Computed values

Crystal	Case	Method	Remark	Result
NH2(ads) → NH(ads) + H(ads) on Ir(211) with a preadsorbed NH density of 9.1 nm⁻²	1.09 nm² cell	rev-vdW-DF2	not checked against measurements; the layer rearranges into a higher form than its reference, and a lower one may exist	ΔE of reaction with adsorbates at infinite separation 0.65 eV
reaction Ru(acac)2(CO)2* → Ru(CH3C(O)CHC(CH2)O)(acac)(CO)2* + H* on Ru(10-15)	acac: acetylacetonate	rev-vdW-DF2	this method puts whole depositions too far uphill	ΔE of reaction with adsorbates at infinite separation -2.19 eV
the reaction Al(CH2CHCH2)I2* → Al(CH2CHCH2)I* + I* on Al/Ir-terminated IrAl(110)	-	r2SCAN+rVV10//rev-vdW-DF2	this method puts whole depositions too far uphill	ΔE of reaction with adsorbates at infinite separation -0.11 eV
reaction Mo(EtCp)* + O* → Mo(cyclo[C(CH2CH2)CHCHCHCH])* + OH* on Mo(110)	-	rev-vdW-DF2	this method puts whole depositions too far uphill	ΔE of reaction with adsorbates at infinite separation 0.67 eV
H/4H-SiC(0001) (one H on every first-layer Si)	reaction Si-H* + SiMe3(NMe2) → Si-NMe2* + SiHMe3 (SiMe3(NMe2) = (dimethylamino)trimethylsilane), 0.98 nm² cell	r2SCAN+rVV10	not checked against measurements; on the hexagonally stacked one of this polytype's two terraces	reaction energy before product desorption, relative to the separated reactants 0.06 eV; reaction energy including product desorption, relative to the separated reactants 0.35 eV; energy required to desorb the gaseous product 0.30 eV
HCO* dissociation to CO* and H* on NiSi(010) with mixed Ni/Si termination (indexed with b < a < c)	-	optB88-vdW//rev-vdW-DF2	not checked against measurements	ΔE of reaction with adsorbates at infinite separation 0.32 eV
amorphous Nb2O5	reaction Nb-O + H2O → Nb-OH + H-O of one molecule with one Nb-O bond, at one 2.05 Å bond picked as typical, with the attacked Nb bonded to 7 O, and the leaving O to 2 Nb at an angle of 110° to the bond	r2SCAN+rVV10	this method missed its lab check on reaction energies; a learned potential made the glass; other bonds change too; the search is unsure in glasses with a metal; the attacked bond doesn't fully break	product-state energy with the free molecule plus empty glass as the zero of energy (negative = more stable) -0.39 eV
TaN(10-11) surface reaction CHNH* → CNH* + H* (ε phase, N-terminated slab)	-	optB88-vdW//rev-vdW-DF2	not checked against measurements	ΔE of reaction with adsorbates at infinite separation 0.23 eV
CH3NC(CH3)NC(ads) → CH3CNCH3(ads) + CN(ads) on mixed-terminated (Al/Ni) NiAl(110)	-	RPBE//rev-vdW-DF2	not checked against measurements	ΔE of reaction with adsorbates at infinite separation 0.54 eV
(100) germanium with a 2×1 dimer reconstruction and every dimer atom singly F-terminated	etch step (*Ge)2(*GeF)GeF + F2(g) → (*Ge)2GeF2 + *GeF2 (F2 breaking the Ge-Ge dimer bond), 1.28 nm² cell	HSE06-D3(BJ)//r2SCAN+rVV10	not checked against measurements	reaction energy from separated reactants to product -6.58 eV
SiHBr2(a) → SiBr2(a) + H(a) on the Si-terminated (112) face of the tetragonal polymorph of WSi2	-	optB88-vdW//rev-vdW-DF2	not checked against measurements	ΔE of reaction with adsorbates at infinite separation -0.29 eV
decomposition of adsorbed CC(O)CHC(C)O to adsorbed CHC(C)O and adsorbed CCO on the Rh(211) surface	-	RPBE//rev-vdW-DF2	not checked against measurements	ΔE of reaction with adsorbates at infinite separation -0.28 eV
cleavage of chlorine from surface-bound Si2Cl6, with SiCl2SiCl3 and Cl both staying adsorbed, on NbSi2(10-12) terminated by silicon	-	RPBE//rev-vdW-DF2	not checked against measurements	ΔE of reaction with adsorbates at infinite separation -0.79 eV
dissociation of adsorbed CH3NH into adsorbed CH3N and H on the Hf/N-terminated HfN(100) surface	-	optB88-vdW//rev-vdW-DF2	not checked against measurements; the program warned about an electronic state	ΔE of reaction with adsorbates at infinite separation 0.30 eV
a-SiO2 with an OH site density of 4.1 sites/nm²	reaction [C2H3O2]* + Ru(PhEt)(Et-chd) → [C2H3O2]Ru(PhEt)* + Et-chd (Ru(PhEt)(Et-chd) = (1-ethyl-1,4-cyclohexadiene)(ethylbenzene)ruthenium) at a full inhibitor layer of acetic acid (bound by AcOH + OH* → C2H3O2* + H2O; 3.4 per nm²), 1.45 nm² cell	HSE06-D3(BJ)//r2SCAN+rVV10	not checked against measurements; one patch of a glass that a learned potential made; the slab has a lower form	reaction energy including product desorption, relative to the separated reactants 2.39 eV
TiN(111) covered by a complete O layer continuing the N sublattice, with H on one third of the O atoms	reaction O-H* + MoF6 → O-MoF5* + HF, 0.93 nm² cell	r2SCAN+rVV10	not checked against measurements	reaction energy before product desorption, relative to the separated reactants -1.33 eV; reaction energy including product desorption, relative to the separated reactants -1.18 eV; energy required to desorb the gaseous product 0.15 eV
Si(100)-(2×1) with H-Si-Si-H surface dimers (one H per dimer atom)	reaction HfCp2Cl2 → Hf(C5H5)2Cl* + Cl* (opening one of the surface's Si-Si bonds; HfCp2Cl2 = dichlorobis(cyclopentadienyl)hafnium), 1.18 nm² cell	HSE06-D3(BJ)//r2SCAN+rVV10	not checked against measurements	reaction energy before product desorption, relative to the separated reactants -0.16 eV
amorphous InGaZnO4 with 6.9 OH per nm²	reaction MoO2Cl2 → MoO2Cl* + Cl* at a full inhibitor layer of butanethiol (bound by BuSH + OH* → C4H9S* + H2O; 5.2 per nm²), 1.16 nm² cell	optB88-vdW//r2SCAN+rVV10	not checked against measurements; one patch of a glass that a learned potential made; the slab has a lower form	reaction energy before product desorption, relative to the separated reactants 0.03 eV
β-Si3N4(0001) bearing 6.0 NH2 groups and 6.0 NH groups per nm²	reaction N-H* + N-SiH2(NHtBu)* → (N)2SiH2* + tBuNH2 (later ligand exchange; following N-H* + SiH2(NHtBu)2 → N-SiH2(NHtBu)* + tBuNH2; the grafted Si is bonded to one NH of the surface), 1.50 nm² cell	ωB97M-V//r2SCAN+rVV10	not checked against measurements	energy change of reaction, final state = separated products 0.61 eV; E_rxn, adsorbed final state, no desorption 0.30 eV; energy of desorption of the gaseous product 0.32 eV
reaction MoCl4* + Si* → MoCl3* + SiCl* on Si-terminated hexagonal MoSi2(10-11)	-	rev-vdW-DF2	this method puts whole depositions too far uphill; the surface itself rearranges	ΔE of reaction with adsorbates at infinite separation -0.85 eV
cyclo[C(CH2CH3)(O)CHCHCHCH]* → EtCp* + O* on Ni(111)	-	optB88-vdW//rev-vdW-DF2	not checked against measurements	ΔE of reaction with adsorbates at infinite separation -0.98 eV
hydroxylated w-ZnO(0001) with 5.6 bridging OH nm⁻²	reaction SiMe3(NMe2) → SiMe3* + NMe2* (SiMe3(NMe2) = (dimethylamino)trimethylsilane), 1.08 nm² cell	HSE06-D3(BJ)//r2SCAN+rVV10	not checked against measurements; other bonds change too; the polar slab has an unscreened field	energy of the adsorbed products relative to the separated reactants, with surface annealing -2.00 eV
a-Ta2O5 with an OH site density of 4.7 sites/nm²	reaction Ru(chd)(CO)3 → Ru(chd)(CO)2* + CO (Ru(chd)(CO)3 = tricarbonyl(1,3-cyclohexadiene)ruthenium), 1.27 nm² cell	HSE06-D3(BJ)//r2SCAN+rVV10	not checked against measurements; one patch of a glass that a learned potential made; the slab has a lower form	reaction energy before product desorption, relative to the separated reactants 0.02 eV; reaction energy including product desorption, relative to the separated reactants 0.20 eV; energy required to desorb the gaseous product 0.17 eV
the reaction Ti(N(CH3)2)2Cl2* + AlCl2* → Ti(N(CH3)2)2Cl* + AlCl3* on Al-terminated γ-TiAl(110)	-	rev-vdW-DF2	this method puts whole depositions too far uphill	ΔE of reaction with adsorbates at infinite separation 0.10 eV